DFT results

r2SCAN run on ScRh₃Ga₂ intermetallic [P-3m1], (0001)-oriented surface, terminated by half a plane of Sc over Rh finished: surface energy = 1.84 J/m²
r2SCAN+rVV10 run on K₃GdAs₂S₈(110) surface [C2/c], terminated by K over As finished: surface energy = 0.43 J/m²
r2SCAN run on Cd₂Si(P₂O₇)₂(100) surface [C2/c], terminated by Cd over O finished: surface energy = 0.74 J/m²
r2SCAN run on GaTi8N4 [I4/m], (001) surface, ending in GaTi8N4 over GaTi8N4 finished: surface energy = 2.65 J/m²
r2SCAN+rVV10 run on InGeTe3 [R-3], (0001) surface, ending in 3 Te over Ge finished: surface energy = 0.14 J/m²
r2SCAN run on beta-TaON(11-1) surface, terminated by O over N finished: surface energy = 1.45 J/m²
r2SCAN run on tetragonal Heusler Rh₂CoSb(112) surface, terminated by Rh₂CoSb over Rh₂CoSb finished: surface energy = 1.37 J/m²
r2SCAN run on Er₂Ni₂In intermetallic [Cmmm], (001)-oriented surface, terminated by half a plane of Er over Ni₂In finished: surface energy = 1.61 J/m²